Calculated properties

Ba3Hf2O7 (I4/mmm, no. 139) by a search for hops corrected in HSE06 (with a learned potential, which alone relaxed some or all structures) => migration barrier for O by vacancies in all three directions, by HSE06 2.00 eV
wolframite-type ScNbO4 (P2/c, no. 13) by HSE06 (on a learned potential's structures, which DFT didn't relax again where its forces were small, with any size correction from that potential's own relaxations, and in HSE06's lattice) (remark: here with no correction for the supercell's size) => migration barrier for O by vacancies in all three directions, by HSE06 1.58 eV
LuCrO3 (Pnma, no. 62), ion: O, by: vacancy, directions: 3 by a search for hops corrected in HSE06 (with a learned potential, which alone relaxed some or all structures) (remark: here with no correction for the supercell's size) => migration barrier for O by vacancies in all three directions, by HSE06 1.18 eV
Li4NpO5 (I4/m) by HSE06 (on a learned potential's structures, which DFT didn't relax again where its forces were small, with any size correction from that potential's own relaxations, and in HSE06's lattice) => migration barrier for O by vacancies in all three directions, by HSE06 1.29 eV